Simulation summary

compound & space group & system & theory & remark & result \\
\hline
α-quartz SiO2 & P3221 & Hf on Si's site next to interstitial O, charge 0 & r²SCAN & such values missed their lab check & O 1s initial-state CLS (binding-energy scale, perfect-crystal reference) of one atom at a distance of 1.0 Å from the defect centre 1.61 eV; O 1s initial-state CLS (binding-energy scale, perfect-crystal reference) of one atom at a distance of 1.6 Å from the defect centre 2.42 eV; O 1s initial-state CLS (binding-energy scale, perfect-crystal reference) of one atom at a distance of 2.2 Å from the defect centre -0.46 eV; Si 2p initial-state CLS (binding-energy scale, perfect-crystal reference) of one atom at a distance of 2.6 Å from the defect centre 0.45 eV; initial-state O 1s core-level binding-energy shift relative to the perfect crystal, averaged over 2 atoms 2.6 Å from the defect center -0.32 eV; O 1s binding energy shift from the defect-free crystal in the initial-state approximation, for one atom 2.9 Å from the defect centre (lower value of 2 site types at this distance) -0.09 eV \\
monoclinic hafnia & - & sulfur at the oxygen position, net charge 0, at the O lattice position having 3 Hf atoms 2.04 to 2.14 Å away & r²SCAN & such values missed their lab check & O 1s BE shift vs. defect-free bulk in the initial-state approximation (single atom 4.3 Å from the defect centre, higher-valued of 2 environments at this distance) 0.26 eV \\